DFT results

r2SCAN+rVV10 predicts that BaLa2S4 in I-42d has a Ba root mean square displacement (1D RMSD) at 298 K of 0.087 Å, a La root mean square displacement (1D RMSD) at 298 K of 0.088 Å and a S root mean square displacement (1D RMSD) at 298 K of 0.094 Å.
DFT (r2SCAN) gives BaAu2O4 in I41/a, No. 88 a Ba root mean square displacement (1D RMSD) at 298 K of 0.090 Å, an Au root mean square displacement (1D RMSD) at 298 K of 0.071 Å and an O root mean square displacement (1D RMSD) at 298 K of 0.092 Å.
DFT (r2SCAN) predicts that Sr6CdHf(BO3)6 in R-3, No. 148 has a Sr root mean square displacement (1D RMSD) at 298 K of 0.091 Å, a Cd root mean square displacement (1D RMSD) at 298 K of 0.084 Å, a Hf root mean square displacement (1D RMSD) at 298 K of 0.067 Å, a B root mean square displacement (1D RMSD) at 298 K of 0.082 Å and an O root mean square displacement (1D RMSD) at 298 K of 0.098 Å.
DFT (r2SCAN) gives CaAuAs in P63/mmc, No. 194 a Ca root mean square displacement (1D RMSD) at 298 K of 0.110 Å, an Au root mean square displacement (1D RMSD) at 298 K of 0.113 Å and an As root mean square displacement (1D RMSD) at 298 K of 0.111 Å.
DFT (r2SCAN) gives Sr3MnN3 in Cmcm a Sr root mean square displacement (1D RMSD) at 298 K of 0.089 Å, a Mn root mean square displacement (1D RMSD) at 298 K of 0.074 Å and a N root mean square displacement (1D RMSD) at 298 K of 0.094 Å.
r2SCAN+rVV10 predicts that Al2SbP in I-42d has an Al root mean square displacement (1D RMSD) at 298 K of 0.094 Å, a Sb root mean square displacement (1D RMSD) at 298 K of 0.089 Å and a P root mean square displacement (1D RMSD) at 298 K of 0.087 Å.
DFT (r2SCAN) predicts that Ca2V2O7(O2) in C2/c, No. 15 has a Ca root mean square displacement (1D RMSD) at 298 K of 0.110 Å, a V root mean square displacement (1D RMSD) at 298 K of 0.096 Å and an O root mean square displacement (1D RMSD) at 298 K of 0.178 Å.
DFT (r2SCAN) predicts that Sc3GaC in Pm-3m, No. 221 has a Sc root mean square displacement (1D RMSD) at 298 K of 0.083 Å, a Ga root mean square displacement (1D RMSD) at 298 K of 0.087 Å and a C root mean square displacement (1D RMSD) at 298 K of 0.065 Å.
r2SCAN+U predicts that MnAs2O4 in P42/mbc, No. 135 has a Mn root mean square displacement (1D RMSD) at 298 K of 0.096 Å, an As root mean square displacement (1D RMSD) at 298 K of 0.099 Å and an O root mean square displacement (1D RMSD) at 298 K of 0.115 Å.
DFT (r2SCAN) gives ZnScGaO4 in Imma, No. 74 a Zn root mean square displacement (1D RMSD) at 298 K of 0.075 Å, a Sc root mean square displacement (1D RMSD) at 298 K of 0.069 Å, a Ga root mean square displacement (1D RMSD) at 298 K of 0.066 Å and an O root mean square displacement (1D RMSD) at 298 K of 0.070 Å.
DFT (r2SCAN) gives monoclinic AlNbO4 in C2/m an Al root mean square displacement (1D RMSD) at 298 K of 0.067 Å, a Nb root mean square displacement (1D RMSD) at 298 K of 0.057 Å and an O root mean square displacement (1D RMSD) at 298 K of 0.079 Å.
DFT (r2SCAN) predicts that NaCdVO4 in Cmcm, No. 63 has a Na root mean square displacement (1D RMSD) at 298 K of 0.157 Å, a Cd root mean square displacement (1D RMSD) at 298 K of 0.092 Å, a V root mean square displacement (1D RMSD) at 298 K of 0.078 Å and an O root mean square displacement (1D RMSD) at 298 K of 0.110 Å.
r2SCAN+U predicts that Mg2NiNb2O8 in C2/c, No. 15 has a Mg root mean square displacement (1D RMSD) at 298 K of 0.076 Å, a Ni root mean square displacement (1D RMSD) at 298 K of 0.070 Å, a Nb root mean square displacement (1D RMSD) at 298 K of 0.061 Å and an O root mean square displacement (1D RMSD) at 298 K of 0.076 Å.
DFT (r2SCAN) predicts that alpha-Zn3P2 in P42/nmc has a Zn root mean square displacement (1D RMSD) at 298 K of 0.135 Å and a P root mean square displacement (1D RMSD) at 298 K of 0.099 Å.
DFT (r2SCAN) gives NaTlS2 in R-3m, No. 166 a Na root mean square displacement (1D RMSD) at 298 K of 0.140 Å, a Tl root mean square displacement (1D RMSD) at 298 K of 0.111 Å and a S root mean square displacement (1D RMSD) at 298 K of 0.112 Å.
DFT (r2SCAN) gives Pd7Ga3 in C2/m, No. 12 a Pd root mean square displacement (1D RMSD) at 298 K of 0.084 Å and a Ga root mean square displacement (1D RMSD) at 298 K of 0.094 Å.
DFT (r2SCAN) predicts that Ba2N2F in C2/c has a Ba root mean square displacement (1D RMSD) at 298 K of 0.105 Å, a N root mean square displacement (1D RMSD) at 298 K of 0.107 Å and a F root mean square displacement (1D RMSD) at 298 K of 0.145 Å.
DFT (r2SCAN) gives V3PN in Cmcm a V root mean square displacement (1D RMSD) at 298 K of 0.066 Å, a P root mean square displacement (1D RMSD) at 298 K of 0.063 Å and a N root mean square displacement (1D RMSD) at 298 K of 0.064 Å.
DFT (r2SCAN) predicts that Sc4OsCl4 in C2/c, No. 15 has a Sc root mean square displacement (1D RMSD) at 298 K of 0.085 Å, an Os root mean square displacement (1D RMSD) at 298 K of 0.068 Å and a Cl root mean square displacement (1D RMSD) at 298 K of 0.107 Å.
DFT (r2SCAN) predicts that Ba4Hf3TiO12 in Amm2, No. 38 has a Ba root mean square displacement (1D RMSD) at 298 K of 0.078 Å, a Hf root mean square displacement (1D RMSD) at 298 K of 0.052 Å, a Ti root mean square displacement (1D RMSD) at 298 K of 0.066 Å and an O root mean square displacement (1D RMSD) at 298 K of 0.088 Å.
r2SCAN+U predicts that Cs2MnF6 in Fm-3m has a Cs root mean square displacement (1D RMSD) at 298 K of 0.158 Å, a Mn root mean square displacement (1D RMSD) at 298 K of 0.140 Å and a F root mean square displacement (1D RMSD) at 298 K of 0.172 Å.
DFT (r2SCAN) gives SrCaF4 in P4/mmm, No. 123 a Sr root mean square displacement (1D RMSD) at 298 K of 0.079 Å, a Ca root mean square displacement (1D RMSD) at 298 K of 0.084 Å and a F root mean square displacement (1D RMSD) at 298 K of 0.099 Å.
r2SCAN+U predicts that laihunite (Fe3Si2O8) has a Fe root mean square displacement (1D RMSD) at 298 K of 0.069 Å, a Si root mean square displacement (1D RMSD) at 298 K of 0.063 Å and an O root mean square displacement (1D RMSD) at 298 K of 0.077 Å.
DFT (r2SCAN) gives La3BeScS7 in P63 a La root mean square displacement (1D RMSD) at 298 K of 0.096 Å, a Be root mean square displacement (1D RMSD) at 298 K of 0.103 Å, a Sc root mean square displacement (1D RMSD) at 298 K of 0.086 Å and a S root mean square displacement (1D RMSD) at 298 K of 0.094 Å.
DFT (r2SCAN) gives Ba4Mg(CN2)4F2 in P21/c a Ba root mean square displacement (1D RMSD) at 298 K of 0.098 Å, a Mg root mean square displacement (1D RMSD) at 298 K of 0.095 Å, a C root mean square displacement (1D RMSD) at 298 K of 0.096 Å, a N root mean square displacement (1D RMSD) at 298 K of 0.121 Å and a F root mean square displacement (1D RMSD) at 298 K of 0.113 Å.
DFT (r2SCAN) predicts that Ba2SrSi6O12N2 in P-3, No. 147 has a Ba root mean square displacement (1D RMSD) at 298 K of 0.094 Å, a Sr root mean square displacement (1D RMSD) at 298 K of 0.093 Å, a Si root mean square displacement (1D RMSD) at 298 K of 0.068 Å, an O root mean square displacement (1D RMSD) at 298 K of 0.090 Å and a N root mean square displacement (1D RMSD) at 298 K of 0.081 Å.
r2SCAN+U predicts that SrCoAs2O7 in P21/c, No. 14 has a Sr root mean square displacement (1D RMSD) at 298 K of 0.093 Å, a Co root mean square displacement (1D RMSD) at 298 K of 0.087 Å, an As root mean square displacement (1D RMSD) at 298 K of 0.077 Å and an O root mean square displacement (1D RMSD) at 298 K of 0.102 Å.
DFT (r2SCAN) predicts that Li2O2 in P-6m2, No. 187 has a Li root mean square displacement (1D RMSD) at 298 K of 0.115 Å and an O root mean square displacement (1D RMSD) at 298 K of 0.095 Å.
r2SCAN+U predicts that La2BiNiO6 in P21/c has a La root mean square displacement (1D RMSD) at 298 K of 0.082 Å, a Bi root mean square displacement (1D RMSD) at 298 K of 0.070 Å, a Ni root mean square displacement (1D RMSD) at 298 K of 0.071 Å and an O root mean square displacement (1D RMSD) at 298 K of 0.097 Å.
r2SCAN+U gives rhombohedral BiFeO3 a Bi root mean square displacement (1D RMSD) at 298 K of 0.085 Å, a Fe root mean square displacement (1D RMSD) at 298 K of 0.074 Å and an O root mean square displacement (1D RMSD) at 298 K of 0.090 Å.
DFT (r2SCAN) gives ZnAlON in Pca21, No. 29 a Zn root mean square displacement (1D RMSD) at 298 K of 0.075 Å, an Al root mean square displacement (1D RMSD) at 298 K of 0.061 Å, an O root mean square displacement (1D RMSD) at 298 K of 0.071 Å and a N root mean square displacement (1D RMSD) at 298 K of 0.064 Å.
DFT (r2SCAN) gives Sr2Zn2As3 in C2/m, No. 12 a Sr root mean square displacement (1D RMSD) at 298 K of 0.097 Å, a Zn root mean square displacement (1D RMSD) at 298 K of 0.107 Å and an As root mean square displacement (1D RMSD) at 298 K of 0.090 Å.